DFT results

With r2SCAN+D3(BJ), we obtain for orthorhombic O3 Pb1 Zn2 [Immm] (at 10 GPa) a directional harmonic mean hole mass ⟨1/mh*⟩⁻¹ of 0.772 m₀.